First-principles data

When Rb3BaAc2O6 [C2/m] is calculated with r2SCAN, the volume is 21.6 Å³ per atom.